Simulation summary

Mg3LaAl8 (P3m1, No. 156) was studied in HSE06, where its mean density of states in a window of roughly ±0.4 eV centred on EF equals 0.336 states/eV per atom, its VRH shear modulus G equals 33.54 GPa, its Young's modulus E in the Hill approximation equals 85.83 GPa, its stiffness matrix element C11 equals 104.8 GPa, its stiffness matrix element C12 equals 42.00 GPa and its stiffness matrix element C13 equals 42.33 GPa.